Computed values

single layer of MoS2, modified by S→F substitution at 1.4 per nm², recoil ejection of Mo from the surface, single MD trajectory, 17.59 eV outward normal recoil of Mo (5 Mo-S, 1 Mo-F surface bonds, depth 1.58 Å below the top atom), cell area 1.40 nm², 0 K by r2SCAN molecular dynamics → kinetic energy of the Mo along the normal (at 95.71 fs) 3.46 eV, kinetic energy of the Mo along the normal (at 115.32 fs) 2.15 eV, kinetic energy of the Mo along the normal (at 144.74 fs) 1.27 eV, kinetic energy of the Mo along the normal (at 180.7 fs) 0.68 eV, kinetic energy of the Mo along the normal (at 226.47 fs) 0.46 eV